Computed values

Formula, Symmetry, System, Functional, Result
Zr2RuZn, No. 123, "Ir atom occupying a Ru lattice site, 1 in 8", r²SCAN, density of states within about 0.4 eV of the Fermi level 0.533 states/eV per atom
V3Mn2Co (110), No. 123, 8.1 Å film, GGA-PBEsol, density of states within about 0.2 eV of the Fermi level 0.937 states/eV per atom; spin polarisation near the Fermi level 12.62 %; largest spin moment on one atom 0.725 μB
chalcopyrite AgAlS2, I-42d, "Mo substituting for Al, 1 in 10", LDA, theoretical gap between filled and empty levels 0.099 eV
Al2MnWO8, Cmmm, -, GGA-PBEsol, largest spin moment on one atom 2.450 μB